Simulation summary

revTPSS gives neutral phosphorus on the arsenic site in Al6NP4As [#6] (pure-element reservoirs, 48-atom supercell) (remark: doubtful: it includes the strain energy of another functional's geometry) a formation energy of -0.46 eV.
r²SCAN gives a tin-for-indium substitution (site 2 of 3) in In3GaAl2As6 [#8] (site fraction 1/9) a substitution energy of 1.40 eV.
HSE06 predicts that a lead-for-lanthanum substitution in MgLa2GeO6 [#148] (site fraction 1/6) has a calculated widest gap near the Fermi level of 4.322 eV, a calculated gap between filled and empty levels of 0.991 eV, a net spin moment of the cell of 1 μB and a largest spin moment on one atom of 0.236 μB.
r²SCAN+D3(BJ)-ATM gives a (11-20) slab of BiGaO3 [#148] (7.8 Å thin film) an ionization energy of 6.31 eV.
HSE06 predicts that a neutral O interstitial in Zr3CoPtNiAl3 [P3] (27-atom cell) has a density of states within about 0.4 eV of the Fermi level of 0.320 states/eV per atom.
HISS gives a (110) slab of Co2NiGa3 [#123] (7.9 Å thin film) a density of states within about 0.2 eV of the Fermi level of 0.178 states/eV per atom, a spin polarisation near the Fermi level of 28.77 % and a largest spin moment on one atom of 1.889 μB.
LDA gives TaVB4 [P6/mmm] a density of states within about 0.2 eV of the Fermi level of 0.402 states/eV per atom.
PET-OMat-S (machine-learned potential) predicts that LaGa2Ge2 [#164] has a shear modulus (Hill average) of 33.06 GPa, a Young's modulus (Hill average) of 83.66 GPa, an elastic constant C11 of 98.61 GPa, an elastic constant C12 of 38.88 GPa, an elastic constant C13 of 39.39 GPa and an elastic constant C33 of 102.5 GPa.
HSE06 predicts that a (11-20) slab of Zr2NiP2 [#194] (7.5 Å thin film) (remark: doubtful: it includes the strain energy of another functional's geometry) has a surface energy of 2.13 J/m2.
r²SCAN gives Si2Ge3C3 [Cm] a formation energy of 0.36 eV/atom.
PET-OMat-S (machine-learned potential) gives the (11-20) surface of SrZrPI [R3m] (8.1 Å film) a surface energy of 0.52 J/m2.
rSCAN predicts that ScRhPtZn [#216] has a density of states within about 0.4 eV of the Fermi level of 0.422 states/eV per atom.